Calculated properties

monoclinic NbRbKBr2I4 (space group C2) by DFT-r2SCAN -> average distance between Rb and its 10 nearest neighbours 3.850 Å, average distance between K and its 10 nearest neighbours 3.834 Å